Computed values

r²SCAN+rVV10 gives the etch step COF2(g) → COF (on 1 N) + F (on 1 Si) (COF2 breaking its C-F bond) on β-Si3N4(10-10) (clean surface) (simulation box with 1.32 nm² in-plane area) (remark: charges from the smooth valence density) a combined Bader charge at the saddle point of the atoms originally in the gas phase of -0.08 e and a total Bader charge of the gas-derived atoms in the adsorbed product state of -0.50 e.